Computed values

formula & case & functional & remark & q(E_F = E_VBM), 4H-SiC [e] & stable charge state at the CBM of 4H-SiC [e] \\
\hline
C DB backed by three Si atoms near the 4H-SiC(11-20)/SiO2 interface & 0.9 Å into the 4H-SiC from interface 2 & TASK & one site in one model; shallow levels aren't counted & 0.00 & -1 \\